{"compound": "Ga5In2P7", "space_group": "R3m", "method": "PET-OMAD-S (machine-learned potential)", "shear modulus (VRH average) [GPa]": 37.65, "VRH Young's modulus [GPa]": 96.37, "elastic modulus C11 [GPa]": 129.2, "elastic modulus C12 [GPa]": 46.79, "elastic modulus C13 [GPa]": 39.47, "elastic modulus C33 [GPa]": 146.8}
{"compound": "CCsO3", "space_group": "R-3c", "method": "HISS", "calculated E_g [eV]": 0.00}